Simulation summary

At the DD-PBE0 on HSE06 geometries level, the Mg(Al)–Mg(Al) center in theta-alumina (C2/m, #12) (charge +1, spin 3/2, on the Al site with 4 O at a mean 1.77 Å and the Al site with 6 O at a mean 1.93 Å, about C1 symmetry, nucleus: O with 3 Al at 1.79 to 1.97 Å, 4.74 Å from the atom with the most spin) shows an isotropic hyperfine parameter a for ¹⁷O of -20.4 MHz, an electron–nuclear dipolar coupling constant T for ¹⁷O (A∥ = A_iso + 2T) of -15.9 MHz, a CQ(¹⁷O) of -2.03 MHz and a spin-up minus spin-down electron count in the atom's Voronoi cell of 0.276 electrons. According to r2SCAN on HSE06 geometries, Ti on Zr's site next to Y on Zr's site in monoclinic ZrO2 (P21/c) (charge 0, spin 1/2, about C1 symmetry, nucleus: O with 3 Zr at 2.06 to 2.15 Å, 2.7 Å from the atom with the most spin) (remark: a lower, rearranged state exists; in a test radical the isotropic part was over 25% off the all-electron value) has an isotropic hyperfine parameter a for ¹⁷O of -6.36 MHz and an electron–nuclear dipolar coupling constant T for ¹⁷O (A∥ = A_iso + 2T) of -6.21 MHz. According to r2SCAN on HSE06 geometries, the Sn(Hf)–Ti(Hf) center in m-hafnium oxide (charge -1, spin 1/2, about C1 symmetry, nucleus: O with 1 Hf at 2.01 Å, 1 Sn at 2.02 Å and 1 Ti at 2.06 Å, 2.06 Å from the atom with the most spin) (remark: in a test radical the isotropic part was over 25% off the all-electron value) has an isotropic hyperfine parameter a for ¹⁷O of 2.15 MHz and an electron–nuclear dipolar coupling constant T for ¹⁷O (A∥ = A_iso + 2T) of -0.60 MHz. At the r2SCAN on HSE06 geometries level, Tc(Mg) in magnesium oxide (MgO) (charge 0, spin 1/2, about D4h symmetry, nucleus: O with 6 Mg at 2.09 to 2.10 Å, 4.7 Å from the atom with the most spin, mean of 8 alike) (remark: in a test radical the isotropic part was over 25% off the all-electron value) shows an isotropic hyperfine parameter a for ¹⁷O of -0.71 MHz and an electron–nuclear dipolar coupling constant T for ¹⁷O (A∥ = A_iso + 2T) of -0.24 MHz. At the PBEsol on HSE06 geometries level, W on Hf's site next to interstitial O in HfZrO4 (Pc) (polar orthorhombic phase, Hf and Zr in alternate (001) planes, charge -1, spin 1/2, about C1 symmetry, nucleus: O with 1 W at 2.10 Å, 2 Zr at 2.22 to 2.38 Å and 1 Hf at 2.31 Å, 2.1 Å from the atom with the most spin) shows an isotropic hyperfine parameter a for ¹⁷O of 1.52 MHz, an electron–nuclear dipolar coupling constant T for ¹⁷O (A∥ = A_iso + 2T) of -4.78 MHz and a spin-up minus spin-down electron count in the atom's Voronoi cell of 0.047 electrons. At the HSE level, the Y(Hf)–H(i) center in hafnon (hafnium silicate) (charge +1, spin 1/2, about C1 symmetry, nucleus: O with 1 Si at 1.60 Å, 1 Hf at 2.17 Å and 1 Y at 2.33 Å, 2.55 Å from the atom with the most spin) shows an isotropic hyperfine parameter a for ¹⁷O of -2.80 MHz, an electron–nuclear dipolar coupling constant T for ¹⁷O (A∥ = A_iso + 2T) of -8.15 MHz, a CQ(¹⁷O) of -3.51 MHz, a quadrupole asymmetry parameter of 0.61, a spin-up minus spin-down electron count in the atom's Voronoi cell of 0.045 electrons and a Ns↑ − Ns↓ in the atom's PAW sphere of 0.001 electrons. At the HSE level, the Cl(O)–Mg(Ga) center in β-gallium oxide (C2/m, #12) (charge +1, spin 1/2, on the O site with 3 Ga at a mean 1.91 Å and the Ga site with 6 O at a mean 2.00 Å, about C1 symmetry, nucleus: O with 3 Ga at 1.85 to 1.93 Å, 2.74 Å from the atom with the most spin) shows an isotropic hyperfine parameter a for ¹⁷O of -5.28 MHz, an electron–nuclear dipolar coupling constant T for ¹⁷O (A∥ = A_iso + 2T) of -6.13 MHz, a CQ(¹⁷O) of 6.67 MHz, a quadrupole asymmetry parameter of 0.13, a spin-up minus spin-down electron count in the atom's Voronoi cell of 0.032 electrons and a Ns↑ − Ns↓ in the atom's PAW sphere of 0.001 electrons. According to r2SCAN on HSE06 geometries, As on Ge's site next to Si on Ge's site in rutile GeO2 (P42/mnm) (charge 0, spin 1/2, about C2v symmetry, nucleus: O with 1 Si at 1.78 Å, 1 Ge at 1.93 Å and 1 As at 1.95 Å, 1.95 Å from the atom with the most spin, mean of 2 alike) (remark: this charge is never the stable one; in a test radical the isotropic part was over 25% off the all-electron value) has an isotropic hyperfine parameter a for ¹⁷O of -88.5 MHz and an electron–nuclear dipolar coupling constant T for ¹⁷O (A∥ = A_iso + 2T) of -16.0 MHz. At the PBEsol on HSE06 geometries level, the Ge(Si)–Sn(Si) center in quartz (silica) (P3_221, #154) (charge -1, spin 1/2, about C1 symmetry, nucleus: O with 1 Ge at 1.71 Å and 1 Sn at 2.08 Å, 2.08 Å from the atom with the most spin) (remark: a lower, rearranged state exists) shows an isotropic hyperfine parameter a for ¹⁷O of -109 MHz, an electron–nuclear dipolar coupling constant T for ¹⁷O (A∥ = A_iso + 2T) of -37.0 MHz and a spin-up minus spin-down electron count in the atom's Voronoi cell of 0.232 electrons.